DFT results

Task: estimate the r²SCAN result for Na2CS3 [C2/c].
Answer: bulk modulus B 18 GPa

Task: estimate the r²SCAN result for BaSr3Bi4O12 [P1].
Answer: bulk modulus B 118 GPa

Task: estimate the r²SCAN result for CaRhPdP2 [I-4m2].
Answer: bulk modulus B 136 GPa

Task: estimate the r2SCAN+U+rVV10 result for molybdenum(IV) fluoride (MoF₄) [P1, triclinic].
Answer: bulk modulus B 45 GPa

Q: What does r²SCAN give for Sc₅Si₆ [Cmmm, orthorhombic]?
A: The bulk modulus B is 106 GPa.

Q: What does r²SCAN give for CaTi₄(AsO₄)₆ [R-3, rhombohedral]?
A: The bulk modulus B is 61 GPa.

Task: estimate the r2SCAN+U result for orthorhombic CrVO4 [Cmcm].
Answer: bulk modulus B 109 GPa
In experiments on it, the bulk modulus is 63 GPa (CrVO4-type).

Task: estimate the r²SCAN result for Ca₄Y₃S₈ [C2/m, monoclinic].
Answer: bulk modulus B 68 GPa

Q: What does r²SCAN give for La₃Pd₂CuIn₃ [P-62m, hexagonal]?
A: The bulk modulus B is 73 GPa.

Task: estimate the r²SCAN result for Zr₂Mn₃Ir [R-3m, rhombohedral].
Answer: bulk modulus B 128 GPa

Task: estimate the r²SCAN result for Zr₂VSe₄ [C2/m, monoclinic].
Answer: bulk modulus B 70 GPa

Q: What does r²SCAN give for Ir3CuZn4 [I4/mmm]?
A: The bulk modulus B is 203 GPa.